{"formula": "CoC2N2S2", "sg": "C2/m, monoclinic", "xc": "PET-OMat-S (machine-learned potential)", "remark": "doubtful: it includes the strain energy of another functional's geometry", "E_form [eV atom⁻¹]": 0.13, "expt.": "formation enthalpy = 101 kJ/mol (298 K)"}
{"formula": "InGaPAs(010) surface", "sg": "Cm, monoclinic", "case": "8.3 Å thick", "xc": "HSE06@PBE", "computed band gap Eg [eV]": 1.75}
{"formula": "Al3As2Sb", "sg": "P3m1", "xc": "GGA-PBE", "V/N [Å³ per atom]": 25.7}
{"formula": "LaScO3", "sg": "R-3c", "xc": "optB88-vdW", "hole effective mass mh* harmonically averaged over directions [m₀]": 0.836}
{"formula": "AlB2P3", "sg": "P3m1", "xc": "PBE0", "computed widest band gap in the vicinity of the Fermi level [eV]": 1.699, "computed energy separation between the highest filled and lowest empty states [eV]": 1.699}
{"formula": "NbWSi4(100) surface", "sg": "Cmmm, orthorhombic", "case": "9.1 Å thick", "xc": "GGA-PBE", "electron work function [eV]": 4.15}
{"formula": "Cu2InAlO4(10-10) surface", "sg": "P-3m1, trigonal", "case": "10.6 Å thick", "xc": "r²SCAN+D3(BJ)-ATM", "remark": "doubtful: it includes the strain energy of another functional's geometry", "E_surf [J m-2]": 0.75}
{"formula": "Ag3Au3In2", "sg": "Pmm2, orthorhombic", "xc": "GGA-PBEsol", "density of states within about 0.4 eV of the Fermi energy [states/eV per atom]": 0.272}